DFT results

Compound  Space group  Case  Method  Remark  Result
Be3N4Te  I-42m  -  r2SCAN meta-GGA  -  mean atomic volume 9.1 Å^3/atom
Y3Si2  R-3  -  r2SCAN meta-GGA  -  mean atomic volume 25.2 Å^3/atom
Cd3As2O6  C2/m  -  r2SCANh  -  E_f -1.19 eV/atom
LiNi4Zn4GaGe2  Imma  -  RPBE  −1.17 eV and −1.45 eV on other faces  ΔE_CO* (RPBE) -1.11 eV
RbHf3B9  P6/mmm  -  r2SCAN meta-GGA  -  net spin moment 0.00 μB/atom
WSi2N4  R3m  start: r²SCAN  G0W0@r2SCAN  -  min. E_g^dir (G0W0, r2SCAN start) 3.43 eV; G₀W₀/r²SCAN gap difference E_g(direct) − E_g(fundamental) 0.40 eV
Zr5Ge4  P41212  (100) surface plane  r2SCAN meta-GGA  -  E_surf 1.79 J/m^2
Ta4SbSe  Pmma  -  r2SCAN meta-GGA  -  calculated bandgap 0.00 eV
GdYGaAlO6  P-1  -  HSE06 hybrid DFT  the magnetic order is undecided  net spin moment 0.00 μB/atom
Ge5TeSe4  Cm  -  r2SCAN meta-GGA  -  E_f -0.13 eV/atom
TiSiAs  Pnma  -  r2SCAN meta-GGA  -  net spin moment 0.00 μB/atom
Ti5MoSn3  P63/mcm  neutral Mo-site vacancy, Mo-rich regime  r2SCAN meta-GGA  -  formation enthalpy 0.32 eV
KIrO4  I41/a  neutral O-site vacancy, O-rich regime  r2SCAN meta-GGA  -  formation enthalpy 0.62 eV
Mg2Cd5Sb2Te4  C2/c  (016) surface plane  r2SCAN+rVV10  perhaps lowered by a distortion  E_surf 0.42 J/m^2
Rb2Nb34Sb9Te4I2  Imm2  -  r2SCAN+rVV10  -  net spin moment 0.00 μB/atom
Mo3O8  P21  -  r2SCAN+U  -  net spin moment 0.00 μB/atom